Computed values

Q: What does RPBE on rescaled rev-vdW-DF2 geometries give for N in place of one Si atom 3.3 Å below the Ni/Si-terminated NiSi(010) surface (axes b < a < c) (remark: the same calculation in rev-vdW-DF2 missed its lab check on pure metals)?
A: The substitution energy (N taken from gaseous NH3 minus 3/2 H2, Si returned to solid Si) is 3.96 eV and the segregation energy (from the like site 5.0 Å deep, negative if this site is favored) is -0.06 eV.

Task: estimate the RPBE on rescaled rev-vdW-DF2 geometries result for Ag in place of one Cu atom 4.1 Å below the Cu(111) surface (remark: the same calculation in rev-vdW-DF2 missed its lab check on pure metals).
Answer: substitution energy (Ag taken from solid Ag, Cu returned to solid Cu) 0.45 eV

Q: What does r2SCAN+rVV10 on rescaled rev-vdW-DF2 geometries give for a single substitutional I impurity in the surface plane of Ti(0001) (I relaxes off the site) (remark: the same calculation in rev-vdW-DF2 missed its lab check on pure metals; magnetic, but relaxed without spin; metastable, as a structure with a displaced host atom lies lower)?
A: The substitution energy (I taken from gaseous HI minus ½ H2, Ti returned to solid Ti) is -2.45 eV.

Task: estimate the RPBE on rescaled rev-vdW-DF2 geometries result for Br in place of one Si atom 2.7 Å below the Si-terminated hexagonal MoSi2(10-11) surface (remark: the same calculation in rev-vdW-DF2 missed its lab check on pure metals; metastable, as a structure with a displaced host atom lies lower).
Answer: substitution energy (Br taken from gaseous HBr minus ½ H2, Si returned to solid Si) 4.25 eV and segregation energy (from the like site 4.5 Å deep, negative if this site is favored) -0.61 eV

Q: What does PBEsol on r2SCAN geometries give for Mg on Ta's site in amorphous Ru37Ta37N26 (mean over sites) (remark: not checked against measurements; a learned potential made the glass; only 2 sites gave a value)?
A: The substitution energy (against bulk Mg and bulk Ta) is 1.20 eV.

Task: estimate the r2SCAN+rVV10 on rescaled rev-vdW-DF2 geometries result for the CsCl-type RuSi(110) slab with one Hf-for-Ru substitution 2.2 Å below its Ru/Si-terminated surface (remark: the same calculation in rev-vdW-DF2 missed its lab check on pure metals).
Answer: substitution energy (Hf taken from solid Hf, Ru returned to solid Ru) 1.10 eV and segregation energy (from the like site 4.2 Å deep, negative if this site is favored) -0.92 eV

Q: What does rev-vdW-DF2 give for Br in place of one Si atom 0.6 Å below the Co/Si-terminated CoSi(100) surface (Br relaxes off the site) (remark: this method missed its lab check on pure metals; the clean slab may be magnetic)?
A: The substitution energy (Br taken from gaseous HBr minus ½ H2, Si returned to solid Si) is 0.84 eV.

Task: estimate the rev-vdW-DF2 result for substitutional Si at the Al site 4.1 Å below the Al/Co-terminated CoAl(110) surface (remark: this method missed its lab check on pure metals).
Answer: substitution energy (Si taken from solid Si, Al returned to solid Al) -0.08 eV

Q: What does r2SCAN+rVV10 on rescaled rev-vdW-DF2 geometries give for N-terminated ε-TaN(10-11) with one Ta atom 3.7 Å below the surface replaced by Cl (Cl relaxes off the site) (remark: the same calculation in rev-vdW-DF2 missed its lab check on pure metals; metastable, as a structure with a displaced host atom lies over 1 eV lower)?
A: The substitution energy (Cl taken from gaseous HCl minus ½ H2, Ta returned to solid Ta) is 7.77 eV.

Task: estimate the r2SCAN+rVV10 on rescaled rev-vdW-DF2 geometries result for a single Ti-for-Si substitution 1.9 Å under the mixed Co–Si termination of CoSi2(110) (remark: the same calculation in rev-vdW-DF2 missed its lab check on pure metals).
Answer: substitution energy (Ti taken from solid Ti, Si returned to solid Si) -0.27 eV and segregation energy (from the like site 3.8 Å deep, negative if this site is favored) -0.11 eV

Q: What does RPBE on rescaled rev-vdW-DF2 geometries give for B in place of one Al atom in the top plane of the Al-terminated RuAl(100) surface (remark: the same calculation in rev-vdW-DF2 missed its lab check on pure metals; run without spin, though it may be magnetic)?
A: The substitution energy (B taken from gaseous BH3 minus 3/2 H2, Al returned to solid Al) is -0.35 eV and the segregation energy (from the like site 5.8 Å deep, negative if this site is favored) is -1.63 eV.

Task: estimate the RPBE on rescaled rev-vdW-DF2 geometries result for I in place of one Al atom in the top plane of the Al/Rh-terminated RhAl(110) surface (I relaxes off the site) (remark: the same calculation in rev-vdW-DF2 missed its lab check on pure metals).
Answer: substitution energy (I taken from gaseous HI minus ½ H2, Al returned to solid Al) 1.02 eV and segregation energy (from the like site 4.3 Å deep, negative if this site is favored) -5.52 eV

Q: What does r2SCAN+rVV10 on rescaled rev-vdW-DF2 geometries give for C in place of one Ni atom 0.2 Å below the Al/Ni-terminated NiAl(110) surface (C relaxes off the site) (remark: the same calculation in rev-vdW-DF2 missed its lab check on pure metals)?
A: The substitution energy (C taken from gaseous CH4 minus 2 H2, Ni returned to ferromagnetic solid Ni) is 3.86 eV and the segregation energy (from the like site 4.2 Å deep, negative if this site is favored) is -1.12 eV.

Q: What does RPBE on rescaled rev-vdW-DF2 geometries give for a substitutional Ti impurity at a lattice site 4.3 Å beneath the (111) surface of Rh (remark: the same calculation in rev-vdW-DF2 missed its lab check on pure metals)?
A: The substitution energy (Ti taken from solid Ti, Rh returned to solid Rh) is -2.32 eV.

Task: estimate the rev-vdW-DF2 result for one silver atom substituting for silicon in the uppermost plane of the silicon-terminated (112) face of tetragonal WSi2 (remark: this method missed its lab check on pure metals).
Answer: substitution energy (Ag taken from solid Ag, Si returned to solid Si) 0.56 eV and segregation energy (from the like site 4.4 Å deep, negative if this site is favored) -2.30 eV

Q: What does RPBE on rescaled rev-vdW-DF2 geometries give for a substitutional Sb impurity at a lattice site 4.5 Å beneath the (111) surface of Pd (remark: the same calculation in rev-vdW-DF2 missed its lab check on pure metals)?
A: The substitution energy (Sb taken from gaseous SbH3 minus 3/2 H2, Pd returned to solid Pd) is -2.93 eV.

Task: estimate the r2SCAN+rVV10 on rescaled rev-vdW-DF2 geometries result for Ti_Ni in FM Ni(100) (site depth 3.4 Å) (remark: the same calculation in rev-vdW-DF2 missed its lab check on pure metals).
Answer: substitution energy (Ti taken from solid Ti, Ni returned to ferromagnetic solid Ni) -1.18 eV and segregation energy (from the like site 5.2 Å deep, negative if this site is favored) 0.08 eV

Task: estimate the RPBE on r2SCAN geometries result for Ti substituting for Ta in amorphous Ta4N (mean over sites) (remark: not checked against measurements; a learned potential made the glass).
Answer: substitution energy (against bulk Ti and bulk Ta) -0.52 eV

Q: What does PBEsol on r2SCAN geometries give for Si substituting for W in amorphous WN (mean over sites) (remark: not checked against measurements; a learned potential made the glass)?
A: The substitution energy (against bulk Si and bulk W) is 0.47 eV.

Task: estimate the rev-vdW-DF2 result for substitutional S at a top-layer Si site of the Si-terminated PtSi(011) surface (axes b < a < c) (remark: this method missed its lab check on pure metals; metastable, as the impurity lies lower away from the site).
Answer: substitution energy (S taken from gaseous H2S minus H2, Si returned to solid Si) 0.09 eV and segregation energy (from the like site 5.1 Å deep, negative if this site is favored) -1.67 eV

Q: What does BEEF-vdW on rescaled rev-vdW-DF2 geometries give for B in place of one Zr atom 4.6 Å below the Si-terminated ZrSi2(021) surface (axes c < a < b, B relaxes off the site) (remark: the same calculation in rev-vdW-DF2 missed its lab check on pure metals; a host atom moved far off its site; metastable, as the impurity lies lower away from the site)?
A: The substitution energy (B taken from gaseous BH3 minus 3/2 H2, Zr returned to solid Zr) is 4.63 eV.

Task: estimate the RPBE on rescaled rev-vdW-DF2 geometries result for a single W-for-Ti substitution 1.1 Å under the mixed Si–Ti termination of Ti5Si3(0001) (remark: the same calculation in rev-vdW-DF2 missed its lab check on pure metals).
Answer: substitution energy (W taken from solid W, Ti returned to solid Ti) 0.57 eV

Task: estimate the rev-vdW-DF2 result for Hf_Si in NiSi2(111) (Si termination, depth 1.4 Å) (remark: this method missed its lab check on pure metals).
Answer: substitution energy (Hf taken from solid Hf, Si returned to solid Si) 0.56 eV and segregation energy (from the like site 4.6 Å deep, negative if this site is favored) 0.53 eV

Task: estimate the RPBE on rescaled rev-vdW-DF2 geometries result for substitutional Ga at the Ti site 4.0 Å below the Al-terminated Al3Ti(110) surface (remark: the same calculation in rev-vdW-DF2 missed its lab check on pure metals).
Answer: substitution energy (Ga taken from gaseous GaH3 minus 3/2 H2, Ti returned to solid Ti) 0.56 eV

Task: estimate the rev-vdW-DF2 result for Ti_Si in TaSi2(10-12) (Si termination, depth 1.9 Å) (remark: this method missed its lab check on pure metals).
Answer: substitution energy (Ti taken from solid Ti, Si returned to solid Si) 0.96 eV and segregation energy (from the like site 4.2 Å deep, negative if this site is favored) 0.04 eV

Q: What does BEEF-vdW on rescaled rev-vdW-DF2 geometries give for N substituting for one Al atom in the top layer of Al/Ir-terminated IrAl(110) (N relaxes off the site) (remark: the same calculation in rev-vdW-DF2 missed its lab check on pure metals; metastable, as the impurity lies lower away from the site)?
A: The substitution energy (N taken from gaseous NH3 minus 3/2 H2, Al returned to solid Al) is 4.47 eV and the segregation energy (from the like site 4.4 Å deep, negative if this site is favored) is -1.66 eV.

Q: What does BEEF-vdW on rescaled rev-vdW-DF2 geometries give for Zn in place of one Mo atom 5.2 Å below the Mo(111) surface (remark: the same calculation in rev-vdW-DF2 missed its lab check on pure metals)?
A: The substitution energy (Zn taken from solid Zn, Mo returned to solid Mo) is 0.94 eV.

Task: estimate the rev-vdW-DF2 result for Si in place of one Ti atom 2.8 Å below the Si/Ti-terminated C54-TiSi2(131) surface (axes a < b < c, Si relaxes off the site) (remark: this method missed its lab check on pure metals; metastable, as a structure with a displaced host atom lies lower).
Answer: substitution energy (Si taken from solid Si, Ti returned to solid Ti) 3.59 eV and segregation energy (from the like site 4.6 Å deep, negative if this site is favored) -0.22 eV

Q: What does rev-vdW-DF2 give for a single Sb_Ru defect on a site 0.8 Å under the stepped (10-15) surface of Ru (remark: this method missed its lab check on pure metals)?
A: The substitution energy (Sb taken from gaseous SbH3 minus 3/2 H2, Ru returned to solid Ru) is -2.90 eV and the segregation energy (from the like site 3.9 Å deep, negative if this site is favored) is -2.34 eV.

Q: What does rev-vdW-DF2 give for Co in place of one Al atom 4.7 Å below the Al(111) surface (remark: this method missed its lab check on pure metals; a lower magnetic state may have been missed)?
A: The substitution energy (Co taken from ferromagnetic solid Co, Al returned to solid Al) is -0.52 eV.

Task: estimate the RPBE on rescaled rev-vdW-DF2 geometries result for a single substitutional Sn impurity in the surface plane of W(110) (remark: the same calculation in rev-vdW-DF2 missed its lab check on pure metals).
Answer: substitution energy (Sn taken from solid α-Sn, W returned to solid W) -1.16 eV and segregation energy (from the like site 4.4 Å deep, negative if this site is favored) -3.07 eV

Task: estimate the RPBE on rescaled rev-vdW-DF2 geometries result for the MnP-type RhSi(011) slab in which one Rh atom 3.3 Å below the Si-terminated surface is replaced by Hf (axes b < a < c) (remark: the same calculation in rev-vdW-DF2 missed its lab check on pure metals).
Answer: substitution energy (Hf taken from solid Hf, Rh returned to solid Rh) 1.15 eV